First-principles data

Q: What does mBEEF give for Sc5CuSe5S3 (Cm) (remark: doubtful: it includes the strain energy of another functional's geometry)?
A: The energy of mixing from Sc5CuS8 and Sc5CuSe8 in the F-43m structure is 2.147 meV/atom.